First-principles data

Within r2SCAN+rVV10, an F atom (bonded to H, and to Si of the surface) of intact adsorbed HF on bare β-Si3N4(10-10) (coverage 0.76 per nm²) (remark: at best metastable, as a reacted form is lower) is found to have a bond length d(F-H) of 0.95 Å, a r(F_ads–Si_surf) of 1.99 Å and a vertical offset Δz from the highest non-H atom of the pre-adsorption surface of 2.1 Å.